gaseous Cr(CO)4(N2), name: tetracarbonyl(dinitrogen)chromium / ωB97X-D3(BJ) / largest C–Cr–N bond angle 173 deg